According to r2SCAN+rVV10, Na3Cu3SeS2 (Cmcm) has an energy above competing phases of 31 meV/atom.
According to DFT-r2SCAN, Al6As4O15 (C2/c) has an energy above competing phases of 31 meV/atom.
According to DFT-r2SCAN, BaPbMnReO$_6$ (Imm2) (remark: with spin-orbit coupling) has an energy above competing phases of 36 meV/atom.
At the DFT-r2SCAN level, Tc$_4$Os$_4$CN (P3m1) (remark: with spin-orbit coupling) shows an energy above competing phases of 31 meV/atom.
According to r2SCAN+rVV10, W7Te6S8 (P-6) (remark: with spin-orbit coupling) has an energy above competing phases of 42 meV/atom.
At the DFT-r2SCAN level, Tl$_2$GaGe$_3$SiBO$_{12}$ (I$\bar{4}$) (remark: with spin-orbit coupling) shows an energy above competing phases of 32 meV/atom.
At the r2SCAN+rVV10 level, ZrNb$_5$InSb (Pmm2) shows an energy above competing phases of 92 meV/atom and a states at Fermi level of 1.24 per eV per atom.
According to DFT-r2SCAN, Ca2Zr7O16 (P1) has an energy above competing phases of 39 meV/atom.
According to DFT-r2SCAN, Sc$_2$TiS$_5$ (C2) has an energy above competing phases of 46 meV/atom.
According to DFT-r2SCAN, TlBaLaSc$_2$Se$_2$S$_4$ (Cc) has an energy above competing phases of 56 meV/atom and a cohesive energy of 5.02 eV/atom.
At the DFT-r2SCAN level, InTaO3 (Fd-3m) shows an energy above competing phases of 56 meV/atom and a states at Fermi level of 0.05 per eV per atom.
At the r2SCAN+rVV10 level, Rb3TlRe4Te10 (R3) shows an energy above competing phases of 23 meV/atom.
At the r2SCAN+D4 level, Bi$_2$CdS$_4$ (R$\bar{3}$m) shows an energy above competing phases of 32 meV/atom.
At the r2SCAN+rVV10 level, CH$_3$NH$_3$Na$_2$InSi(BF$_4$)$_2$F$_6$ (R3m) shows an energy above competing phases of 58 meV/atom.
According to DFT-r2SCAN, MoO3 (P21) has an energy above competing phases of -33 meV/atom.
According to DFT-r2SCAN, wurtzite LiF has an energy above competing phases of 32 meV/atom.
According to r2SCAN+rVV10, (PH$_4$)Cl·3HF (P1) has an energy above competing phases of 16 meV/atom.
According to DFT-r2SCAN, Zn2NF (Pna21) has an energy above competing phases of 8 meV/atom.
At the DFT-r2SCAN level, Mg2CuAgSb2 (I-4c2) shows an energy above competing phases of 49 meV/atom.
According to DFT-r2SCAN, SrWSiN$_4$ (P6$_3$) has an energy above competing phases of -17 meV/atom.
According to DFT-r2SCAN, Zr$_3$TaO$_3$NS$_4$ (P2$_1$) has an energy above competing phases of 40 meV/atom.
According to r2SCAN+U, PbBiCrTiO$_6$ (R3) (remark: with spin-orbit coupling) has an energy above competing phases of 47 meV/atom.
At the DFT-r2SCAN level, Sr$_2$ZrNbO$_6$ (C2/m) shows an energy above competing phases of 33 meV/atom.
At the DFT-r2SCAN level, YTaRu$_4$SnGe (P4/mmm) shows an energy above competing phases of 86 meV/atom and a cohesive energy of 5.99 eV/atom.